First-principles data

## GdTaO4 (P2/c)
r2SCAN+rVV10 results
crystal density: 8.91 g/cc
E_compound − E_competing phases: -69 meV per atom
E_coh: 7.57 eV per atom

## CsK2Ba6Pt5Zn4GaC12 (P-6m2)
r2SCAN+rVV10 results
crystal density: 5.94 g/cc
E_compound − E_competing phases: 30 meV per atom
E_coh: 5.19 eV per atom
total density of states (TDOS) at E_F: 0.42 per eV per atom

## Ca6Y2O9 (P-31m)
DFT-r2SCAN results
crystal density: 3.78 g/cc
E_compound − E_competing phases: 62 meV per atom
E_coh: 6.07 eV per atom

## TlSc13Te20 (C2/m)
r2SCAN+rVV10 results
crystal density: 5.19 g/cc
E_compound − E_competing phases: 43 meV per atom
E_coh: 4.51 eV per atom

## KTa4C2N4 (P21/m)
DFT-r2SCAN results
crystal density: 8.80 g/cc
E_compound − E_competing phases: 122 meV per atom
E_coh: 7.00 eV per atom
total density of states (TDOS) at E_F: 0.15 per eV per atom

## Ca7Mn16ZnAs16 (P3m1)
DFT-r2SCAN results
crystal density: 4.69 g/cc
E_compound − E_competing phases: 29 meV per atom
E_coh: 3.66 eV per atom

## Hf10CuC8S4 (P2/m)
DFT-r2SCAN results
crystal density: 10.57 g/cc
E_compound − E_competing phases: 36 meV per atom
E_coh: 7.29 eV per atom
total density of states (TDOS) at E_F: 0.11 per eV per atom

## Sr5Bi2Te2 (P21)
r2SCAN+rVV10 results
crystal density: 5.56 g/cc
E_compound − E_competing phases: 42 meV per atom
E_coh: 3.71 eV per atom

## ReFeP (Pnma)
DFT-r2SCAN results
crystal density: 13.01 g/cc
E_compound − E_competing phases: 51 meV per atom
E_coh: 5.46 eV per atom
total density of states (TDOS) at E_F: 0.26 per eV per atom

## TaBC (Cmcm)
DFT-r2SCAN results
crystal density: 12.06 g/cc
E_compound − E_competing phases: 261 meV per atom
E_coh: 7.60 eV per atom
total density of states (TDOS) at E_F: 0.19 per eV per atom

## ordered LiCaSb0.75As0.25 (Pm)
r2SCAN+rVV10 results
crystal density: 3.74 g/cc
E_compound − E_competing phases: 13 meV per atom
E_coh: 3.36 eV per atom

## LiInHfZrS6 (C2/c)
r2SCAN+rVV10 results
crystal density: 4.39 g/cc
E_compound − E_competing phases: 26 meV per atom
E_coh: 5.05 eV per atom